Computed values

Compound	Symmetry	Theory	Electron effective mass m* [m_0]
Zn3In3AsP2Te3	Cm	r²SCAN	0.07
Ba2CaSrTaNbO9	P3m1	N12	0.95